DFT results

GaAl3P4 (space group P-43m), Mo_i, atomically ordered alloy / DD-RSH-CAM (remark: a lower state may be missing; less sure for a partly filled d or f shell; a charge may not be stable; this method missed its lab check) / triple donor level (3+/2+) above Ev 0.15 eV / triple donor level (3+/2+) below Ec 2.31 eV
periclase (magnesium monoxide), B_Mg-Ti_Mg, ground-state structure at each charge state q / DD-r2SCAN (remark: not checked against measurements) / relaxation volume (charge state +1, electron reservoir at the VBM) 6.7 Å³ / relaxation volume ΔV_rel of the +1 charge state, Fermi energy at the conduction band edge 17.1 Å³
A-lanthanum sesquioxide, F_O-Y_La, charge +1, on the O site with 6 La at 2.73 Å, atom: O with 1 Y at 2.20 Å and 3 La at 2.37 to 2.45 Å, 2.2 Å from the defect / r2SCAN ΔSCF (remark: such values missed their lab check) / oxygen 1s core-electron binding energy minus its value at the same site in the defect-free lattice 0.20 eV / O 1s core-level shift with respect to the site-averaged pristine bulk value 0.33 eV / O 1s initial-state CLS vs. the equivalent site in defect-free bulk 0.11 eV / final-state contribution to the O 1s core-level shift relative to the same site in the perfect crystal 0.09 eV
the aqueous cleavage of the Zr-O bond of ZrF3-OSi(OH)3 (a cluster model of a silicate of Zr) by F⁻, 3 further explicit waters, etchant at 1 mol/L, a path on which the metal first binds the new group / ωB97M-V/SMD//B3LYP-D4 (remark: this method missed its lab check; no saddle was found, so a constrained structure stands in for it; includes the metal's uptake of water; the metal may hold too few waters; forms with a further bridge, which can be much lower, were left out) / third-step (Zr–O bond scission) transition-state electronic energy relative to the reactants at infinite separation -131.9 kJ mol⁻¹
elementary step O3* → O2* + O* on CH2CHCHCH2-covered Ru(0001) with 2.0 preadsorbed CH2CHCHCH2 per nm², surface cell area 1.02 nm² / harmonic transition-state theory on optB88-vdW//rev-vdW-DF2 (remark: the same calculation in rev-vdW-DF2 missed its lab check on clean surfaces' barriers; an adsorbed state may be short-lived; no saddle, as the path falls straight to the products; may be too fast, as any rise to the separated fragments isn't counted; a reactant or product has no intact minimum; further bonds break past the saddle) / lg(k_rev/s⁻¹) at 300 °C, site-normalised, unit coverages -12.3
α-Al2O3 (space group R-3c), Y on Al's site next to a vacancy of O, net spin 0 μB at charge +2 and 1 μB at charge +1, in a metastable form at charge +1 / r2SCAN / configuration coordinate displacement ΔQ for the +2/+1 transition 1.63 amu^½ Å / largest atomic displacement between the +2 and +1 charge states 0.20 angstrom
Ge (Fd-3m) with Cd on 1.56% of the Ge sites (6.8×10²⁰ cm⁻³), periodic array of neutral dopants, at the undoped r2SCAN lattice, conduction band edge taken at L / r2SCAN (remark: not checked against measurements) / change in the hole Fermi energy due to spin-orbit coupling (measured down from the valence band edge, rigid-band undoped host, same hole count) 0.092 eV
amorphous In-Ga-Zn-O (In:Ga:Zn = 1:3:2), Ga atom (with a share of the trapped electrons; neighbours O at 1.87, 1.88 and 1.92 Å; nearest metal Ga at 2.39 Å; 1.69 Å from the defect) at an O vacancy (charge 0; the missing O was bonded to 2 Ga and 1 Zn; nearest metals Ga at 1.7 Å, Ga at 1.7 Å, Zn at 2.8 Å, Ga at 3.2 Å and Ga at 3.3 Å) / r2SCAN (remark: such values missed their lab check; a learned potential made the glass) / ⁷¹Ga quadrupolar coupling constant C_Q -22.0 MHz / quadrupole asymmetry parameter η 0.07